DFT results

According to PBEsol, HfO2: monoclinic HfO2 with 1 Ti and 2 H added, and 1 Hf removed, structure d95973 has an E − E_start of -0.58 eV.
According to r²SCAN, Si: the Si(001) surface with 1 As, 1 P, 1 Si and 2 H added, structure 96e2a7 has an E − E_start of -3.63 eV.
According to PBEsol, SiC: 4H-SiC with 1 B, 2 C and 1 N added, and 1 Si removed, in charge state +1, structure a08266 has an E − E_start of 0.01 eV.
According to PBEsol, SiO2: α-quartz with 2 N, 1 P and 1 H added, and 1 O and 1 Si removed, in charge state +1, structure 6e049b has an E − E_start of -2.51 eV.